DFT results

## the reaction CH3NH2* → CH3* + NH2* on Si-terminated MnP-type RhSi(011) (axes b < a < c)
harmonic transition-state theory on r²SCAN+rVV10//rev-vdW-DF2 results
remark: the same calculation in rev-vdW-DF2 missed its lab check on barriers
base-10 logarithm of the forward reaction rate constant in s⁻¹ at 200 °C: -6.1
base-10 logarithm of the forward reaction rate constant in s⁻¹ at 300 °C: -2.7
base-10 logarithm of the forward reaction rate constant in s⁻¹ at 400 °C: -0.3
lg(k_rev/s⁻¹) at 300 °C, site-normalised, unit coverages: -11.6
log10 of the probability of reaction per surface impingement from the gas at 300 °C: -5.9

## Ir(CH2CCH2)(CO)3* → Ir(CO)3* + CH2CCH2* over the Si-terminated (011) facet of IrSi (b < a < c)
harmonic transition-state theory on optB88-vdW//rev-vdW-DF2 results
remark: the same calculation in rev-vdW-DF2 missed its lab check on barriers
base-10 logarithm of the forward reaction rate constant in s⁻¹ at 200 °C: 6.6
base-10 logarithm of the forward reaction rate constant in s⁻¹ at 300 °C: 7.7
base-10 logarithm of the forward reaction rate constant in s⁻¹ at 400 °C: 8.5
lg(k_rev/s⁻¹) at 300 °C, site-normalised, unit coverages: 7.4

## the reaction Mo(NH2)Cl3* → Mo(NH2)Cl2* + Cl* on Mo/N-terminated β-Mo2N(001)
harmonic transition-state theory on RPBE//rev-vdW-DF2 results
base-10 logarithm of the forward reaction rate constant in s⁻¹ at 200 °C: 7.3
base-10 logarithm of the forward reaction rate constant in s⁻¹ at 300 °C: 8.3
base-10 logarithm of the forward reaction rate constant in s⁻¹ at 400 °C: 9.0
lg(k_rev/s⁻¹) at 300 °C, site-normalised, unit coverages: 9.1

## elementary step CCC* → C2* + C* on NbSi2(10-12) with Si termination
harmonic transition-state theory on r²SCAN+rVV10//rev-vdW-DF2 results
remark: the same calculation in rev-vdW-DF2 missed its lab check on barriers; the surface itself rearranges; the saddle has no imaginary mode on a rigid slab; the barrier may be too low, as DFT didn't follow the whole path
base-10 logarithm of the forward reaction rate constant in s⁻¹ at 200 °C: -9.8
base-10 logarithm of the forward reaction rate constant in s⁻¹ at 300 °C: -5.8
base-10 logarithm of the forward reaction rate constant in s⁻¹ at 400 °C: -3.0

## AlH(CH3)2(a) → AlH(CH3)(a) + CH3(a) at the Al-terminated Al3Ti(110) surface
harmonic transition-state theory on RPBE//rev-vdW-DF2 results
remark: no saddle was found on the path
base-10 logarithm of the forward reaction rate constant in s⁻¹ at 200 °C: 12.8
base-10 logarithm of the forward reaction rate constant in s⁻¹ at 300 °C: 12.9
base-10 logarithm of the forward reaction rate constant in s⁻¹ at 400 °C: 13.0
lg(k_rev/s⁻¹) at 300 °C, site-normalised, unit coverages: 10.9
log10 of the probability of reaction per surface impingement from the gas at 300 °C: 0.0

## surface reaction SiH3Cl_ad → SiH3_ad + Cl_ad on Si-terminated MoSi2(112) (tetragonal phase) in the presence of 12.1 coadsorbed O per nm², slab area 1.24 × 10⁻¹⁴ cm² per cell
harmonic transition-state theory on rev-vdW-DF2 results
remark: this method missed its lab check on clean surfaces' barriers; the surface itself rearranges; the layer has a lower arrangement that the search missed; may include a further rebuilding of the surface
base-10 logarithm of the forward reaction rate constant in s⁻¹ at 200 °C: -0.6
base-10 logarithm of the forward reaction rate constant in s⁻¹ at 300 °C: 1.7
base-10 logarithm of the forward reaction rate constant in s⁻¹ at 400 °C: 3.3
lg(k_rev/s⁻¹) at 300 °C, site-normalised, unit coverages: 2.6

## hydrogen-transfer step H2O* + Me-amd* → OH* + HMe-amd* over Ru(0001), HMe-amd: N,N'-dimethylacetamidine, Me-amd: N,N'-dimethylacetamidinate
harmonic transition-state theory on RPBE//rev-vdW-DF2 results
200 °C forward rate constant per site at unit coverages, log10(k/s⁻¹): 6.6
300 °C forward rate constant per site at unit coverages, log10(k/s⁻¹): 7.2
400 °C forward rate constant per site at unit coverages, log10(k/s⁻¹): 7.7
lg(k_rev/s⁻¹) at 300 °C, site-normalised, unit coverages: 11.0

## *MoOCl4 + *SiH3 → *MoOCl3 + *SiH3Cl on Si-terminated Mo3Si(110)
harmonic transition-state theory on rev-vdW-DF2 results
remark: this method missed its lab check on barriers; further bonds break past the saddle
200 °C forward rate constant per site at unit coverages, log10(k/s⁻¹): 5.5
300 °C forward rate constant per site at unit coverages, log10(k/s⁻¹): 6.9
400 °C forward rate constant per site at unit coverages, log10(k/s⁻¹): 7.8
lg(k_rev/s⁻¹) at 300 °C, site-normalised, unit coverages: 2.6

## the reaction AlH(CH3)Cl* → AlH(CH3)* + Cl* on Al-terminated Al3Ta(110)
harmonic transition-state theory on rev-vdW-DF2 results
remark: this method missed its lab check on barriers
base-10 logarithm of the forward reaction rate constant in s⁻¹ at 200 °C: 8.7
base-10 logarithm of the forward reaction rate constant in s⁻¹ at 300 °C: 9.4
base-10 logarithm of the forward reaction rate constant in s⁻¹ at 400 °C: 9.9
lg(k_rev/s⁻¹) at 300 °C, site-normalised, unit coverages: 12.9
log10 of the probability of reaction per surface impingement from the gas at 300 °C: 0.0

## Al(CH3)2F* fragmentation step giving Al(CH3)F* + CH3* on a NiAl(110) slab with an Al/Ni mixed termination
harmonic transition-state theory on rev-vdW-DF2 results
remark: this method missed its lab check on barriers
base-10 logarithm of the forward reaction rate constant in s⁻¹ at 200 °C: 9.7
base-10 logarithm of the forward reaction rate constant in s⁻¹ at 300 °C: 10.2
base-10 logarithm of the forward reaction rate constant in s⁻¹ at 400 °C: 10.5
lg(k_rev/s⁻¹) at 300 °C, site-normalised, unit coverages: 11.0
log10 of the probability of reaction per surface impingement from the gas at 300 °C: 0.0

## AlHI(ads) → AlH(ads) + I(ads) on Al-terminated θ-phase CuAl2(001)
harmonic transition-state theory on rev-vdW-DF2 results
remark: this method missed its lab check on barriers
base-10 logarithm of the forward reaction rate constant in s⁻¹ at 200 °C: 10.7
base-10 logarithm of the forward reaction rate constant in s⁻¹ at 300 °C: 10.9
base-10 logarithm of the forward reaction rate constant in s⁻¹ at 400 °C: 11.2
lg(k_rev/s⁻¹) at 300 °C, site-normalised, unit coverages: 10.3

## reaction Zr(CH3NCH2)* → Zr* + CH3NCH2* on Si-terminated ZrSi2(021) (axes c < a < b)
harmonic transition-state theory on optB88-vdW//rev-vdW-DF2 results
remark: the same calculation in rev-vdW-DF2 missed its lab check on barriers
base-10 logarithm of the forward reaction rate constant in s⁻¹ at 200 °C: 0.2
base-10 logarithm of the forward reaction rate constant in s⁻¹ at 300 °C: 2.3
base-10 logarithm of the forward reaction rate constant in s⁻¹ at 400 °C: 3.8
lg(k_rev/s⁻¹) at 300 °C, site-normalised, unit coverages: 5.2

## reaction chain-C6* → CCCCC* + C* on Al/Rh-terminated RhAl(110), chain-C6: a chain of bare carbon atoms
harmonic transition-state theory on optB88-vdW//rev-vdW-DF2 results
remark: the same calculation in rev-vdW-DF2 missed its lab check on barriers
base-10 logarithm of the forward reaction rate constant in s⁻¹ at 200 °C: -13.7
base-10 logarithm of the forward reaction rate constant in s⁻¹ at 300 °C: -9.1
base-10 logarithm of the forward reaction rate constant in s⁻¹ at 400 °C: -5.9
lg(k_rev/s⁻¹) at 300 °C, site-normalised, unit coverages: 2.4

## the reaction chain-C6* → CCCCC* + C* on Al/Co-terminated CoAl(110), chain-C6: a chain of bare carbon atoms
harmonic transition-state theory on RPBE//rev-vdW-DF2 results
base-10 logarithm of the forward reaction rate constant in s⁻¹ at 200 °C: -6.3
base-10 logarithm of the forward reaction rate constant in s⁻¹ at 300 °C: -3.1
base-10 logarithm of the forward reaction rate constant in s⁻¹ at 400 °C: -0.8
lg(k_rev/s⁻¹) at 300 °C, site-normalised, unit coverages: 1.5

## CHC(O)CF(O)O(a) → CHCO(a) + OCFO(a) on the copper (111) surface
harmonic transition-state theory on optB88-vdW//rev-vdW-DF2 results
remark: the same calculation in rev-vdW-DF2 missed its lab check on barriers
base-10 logarithm of the forward reaction rate constant in s⁻¹ at 200 °C: 7.9
base-10 logarithm of the forward reaction rate constant in s⁻¹ at 300 °C: 8.8
base-10 logarithm of the forward reaction rate constant in s⁻¹ at 400 °C: 9.4
lg(k_rev/s⁻¹) at 300 °C, site-normalised, unit coverages: -6.9

## Co(CO)2* fragmentation step giving Co(CO)* + CO* on a CoSi2(110) slab with an Co/Si mixed termination
harmonic transition-state theory on RPBE//rev-vdW-DF2 results
remark: no saddle was found on the path
base-10 logarithm of the forward reaction rate constant in s⁻¹ at 200 °C: 11.1
base-10 logarithm of the forward reaction rate constant in s⁻¹ at 300 °C: 11.6
base-10 logarithm of the forward reaction rate constant in s⁻¹ at 400 °C: 11.9
lg(k_rev/s⁻¹) at 300 °C, site-normalised, unit coverages: -0.1

## the reaction NH3* → NH2* + H* on Ir(111) precovered with 1.2 (EtCp) per nm², 1.61 nm² cell
harmonic transition-state theory on r²SCAN+rVV10//rev-vdW-DF2 results
remark: the same calculation in rev-vdW-DF2 missed its lab check on clean surfaces' barriers
base-10 logarithm of the forward reaction rate constant in s⁻¹ at 200 °C: 1.1
base-10 logarithm of the forward reaction rate constant in s⁻¹ at 300 °C: 3.1
base-10 logarithm of the forward reaction rate constant in s⁻¹ at 400 °C: 4.5
lg(k_rev/s⁻¹) at 300 °C, site-normalised, unit coverages: 5.9

## CH3CH2CH2(ads) → CH3CH2CH(ads) + H(ads) on TiSi(210) (Si termination, b < c < a setting)
harmonic transition-state theory on RPBE//rev-vdW-DF2 results
remark: the barrier may be too low, as DFT didn't follow the whole path
base-10 logarithm of the forward reaction rate constant in s⁻¹ at 200 °C: 6.5
base-10 logarithm of the forward reaction rate constant in s⁻¹ at 300 °C: 7.6
base-10 logarithm of the forward reaction rate constant in s⁻¹ at 400 °C: 8.4
lg(k_rev/s⁻¹) at 300 °C, site-normalised, unit coverages: 6.0

## Mo(PF)F* → Mo(PF)* + F* on Mo(110)
harmonic transition-state theory on RPBE//rev-vdW-DF2 results
base-10 logarithm of the forward reaction rate constant in s⁻¹ at 200 °C: 6.3
base-10 logarithm of the forward reaction rate constant in s⁻¹ at 300 °C: 7.4
base-10 logarithm of the forward reaction rate constant in s⁻¹ at 400 °C: 8.2
lg(k_rev/s⁻¹) at 300 °C, site-normalised, unit coverages: 10.4

## CH3CH2C(a) → CH3CHC(a) + H(a) on NiSi(111)-Ni/Si
harmonic transition-state theory on optB88-vdW//rev-vdW-DF2 results
remark: the same calculation in rev-vdW-DF2 missed its lab check on barriers
base-10 logarithm of the forward reaction rate constant in s⁻¹ at 200 °C: 5.9
base-10 logarithm of the forward reaction rate constant in s⁻¹ at 300 °C: 7.1
base-10 logarithm of the forward reaction rate constant in s⁻¹ at 400 °C: 7.9
lg(k_rev/s⁻¹) at 300 °C, site-normalised, unit coverages: 4.5

## CHCHCH* fragmentation step giving C2H2* + CH* on an IrAl(110) slab with an Al/Ir mixed termination
harmonic transition-state theory on r²SCAN+rVV10//rev-vdW-DF2 results
remark: the same calculation in rev-vdW-DF2 missed its lab check on barriers; a much lower path may exist
base-10 logarithm of the forward reaction rate constant in s⁻¹ at 200 °C: -0.5
base-10 logarithm of the forward reaction rate constant in s⁻¹ at 300 °C: 1.8
base-10 logarithm of the forward reaction rate constant in s⁻¹ at 400 °C: 3.4
lg(k_rev/s⁻¹) at 300 °C, site-normalised, unit coverages: 1.2

## the reaction SiCl3* → SiCl2* + Cl* on W(110)
harmonic transition-state theory on optB88-vdW//rev-vdW-DF2 results
remark: the same calculation in rev-vdW-DF2 missed its lab check on barriers
base-10 logarithm of the forward reaction rate constant in s⁻¹ at 200 °C: 11.4
base-10 logarithm of the forward reaction rate constant in s⁻¹ at 300 °C: 11.6
base-10 logarithm of the forward reaction rate constant in s⁻¹ at 400 °C: 11.7
lg(k_rev/s⁻¹) at 300 °C, site-normalised, unit coverages: 5.4

## SiF* + H* → HF* + Si* step on the Si-terminated (110) facet of Mo5Si3
harmonic transition-state theory on optB88-vdW//rev-vdW-DF2 results
remark: the same calculation in rev-vdW-DF2 missed its lab check on barriers
200 °C forward rate constant per site at unit coverages, log10(k/s⁻¹): -12.9
300 °C forward rate constant per site at unit coverages, log10(k/s⁻¹): -8.3
400 °C forward rate constant per site at unit coverages, log10(k/s⁻¹): -5.1
lg(k_rev/s⁻¹) at 300 °C, site-normalised, unit coverages: 8.5

## SiH3N(C(CH3)(NCH(CH3)2))(CH(CH3)2)* → iPr-amd* + SiH3* on the Co/Si-terminated CoSi(100) surface, iPr-amd: N,N'-diisopropylacetamidinate
harmonic transition-state theory on optB88-vdW//rev-vdW-DF2 results
remark: the same calculation in rev-vdW-DF2 missed its lab check on barriers; a lower path, on which other bonds change too, may exist; it probably has a faster way to split
base-10 logarithm of the forward reaction rate constant in s⁻¹ at 200 °C: -4.2
base-10 logarithm of the forward reaction rate constant in s⁻¹ at 300 °C: -1.3
base-10 logarithm of the forward reaction rate constant in s⁻¹ at 400 °C: 0.7
lg(k_rev/s⁻¹) at 300 °C, site-normalised, unit coverages: -5.7
log10 of the probability of reaction per surface impingement from the gas at 300 °C: -0.2

## reaction Rh(acac)* → Rh(CH3C(O)CHC(CH2)O)* + H* on Rh(111), acac: acetylacetonate
harmonic transition-state theory on RPBE//rev-vdW-DF2 results
base-10 logarithm of the forward reaction rate constant in s⁻¹ at 200 °C: 7.1
base-10 logarithm of the forward reaction rate constant in s⁻¹ at 300 °C: 8.0
base-10 logarithm of the forward reaction rate constant in s⁻¹ at 400 °C: 8.7
lg(k_rev/s⁻¹) at 300 °C, site-normalised, unit coverages: 6.6

## splitting of chemisorbed CH3CH2C into adsorbed CH3CHC and a hydrogen adatom on Si-terminated NiSi2(111)
harmonic transition-state theory on optB88-vdW//rev-vdW-DF2 results
remark: the same calculation in rev-vdW-DF2 missed its lab check on barriers
base-10 logarithm of the forward reaction rate constant in s⁻¹ at 200 °C: 5.5
base-10 logarithm of the forward reaction rate constant in s⁻¹ at 300 °C: 6.8
base-10 logarithm of the forward reaction rate constant in s⁻¹ at 400 °C: 7.8
lg(k_rev/s⁻¹) at 300 °C, site-normalised, unit coverages: 5.8

## the reaction ScCp3* + H* → ScCp2* + CpH* on Al/Sc-terminated Al3Sc(111)
harmonic transition-state theory on RPBE//rev-vdW-DF2 results
remark: only an estimate, as no saddle converged
200 °C forward rate constant per site at unit coverages, log10(k/s⁻¹): -5.9
300 °C forward rate constant per site at unit coverages, log10(k/s⁻¹): -2.6
400 °C forward rate constant per site at unit coverages, log10(k/s⁻¹): -0.3
lg(k_rev/s⁻¹) at 300 °C, site-normalised, unit coverages: 3.8

## reaction RuH2* → RuH* + H* on Ru/Si-terminated CsCl-type RuSi(110)
harmonic transition-state theory on RPBE//rev-vdW-DF2 results
base-10 logarithm of the forward reaction rate constant in s⁻¹ at 200 °C: 7.9
base-10 logarithm of the forward reaction rate constant in s⁻¹ at 300 °C: 8.9
base-10 logarithm of the forward reaction rate constant in s⁻¹ at 400 °C: 9.5
lg(k_rev/s⁻¹) at 300 °C, site-normalised, unit coverages: 11.8

## SiClI2* -> SiClI* + I* on PtSi(011) with Si termination, in the b < a < c setting
harmonic transition-state theory on RPBE//rev-vdW-DF2 results
remark: a bond is so stretched that an adsorbate may be little more than its pieces; further bonds break past the saddle
base-10 logarithm of the forward reaction rate constant in s⁻¹ at 200 °C: 11.6
base-10 logarithm of the forward reaction rate constant in s⁻¹ at 300 °C: 11.8
base-10 logarithm of the forward reaction rate constant in s⁻¹ at 400 °C: 11.9

## the reaction Ru(OH)* + H* → Ru* + H2O* on Al-terminated RuAl(100)
harmonic transition-state theory on r²SCAN+rVV10//rev-vdW-DF2 results
remark: the same calculation in rev-vdW-DF2 missed its lab check on barriers; a lower path, on which other bonds change too, may exist
200 °C forward rate constant per site at unit coverages, log10(k/s⁻¹): 0.6
300 °C forward rate constant per site at unit coverages, log10(k/s⁻¹): 2.6
400 °C forward rate constant per site at unit coverages, log10(k/s⁻¹): 4.0
lg(k_rev/s⁻¹) at 300 °C, site-normalised, unit coverages: 7.0

## CH3CH(CH3)NCH* → CH3CH(CH3)NC* + H* on Ni(111)
harmonic transition-state theory on r²SCAN+rVV10//rev-vdW-DF2 results
remark: the same calculation in rev-vdW-DF2 missed its lab check on barriers
base-10 logarithm of the forward reaction rate constant in s⁻¹ at 200 °C: 6.8
base-10 logarithm of the forward reaction rate constant in s⁻¹ at 300 °C: 8.1
base-10 logarithm of the forward reaction rate constant in s⁻¹ at 400 °C: 8.9
lg(k_rev/s⁻¹) at 300 °C, site-normalised, unit coverages: 5.9

## cyclo[CH2CH2CH2CH2CH2]* → cyclo[CH2CH2CH2CH2CH]* + H* on C54-type TiSi2(111) with Si termination
harmonic transition-state theory on rev-vdW-DF2 results
remark: this method missed its lab check on barriers
base-10 logarithm of the forward reaction rate constant in s⁻¹ at 200 °C: -2.3
base-10 logarithm of the forward reaction rate constant in s⁻¹ at 300 °C: 0.0
base-10 logarithm of the forward reaction rate constant in s⁻¹ at 400 °C: 1.7
lg(k_rev/s⁻¹) at 300 °C, site-normalised, unit coverages: 1.2
log10 of the probability of reaction per surface impingement from the gas at 300 °C: -12.4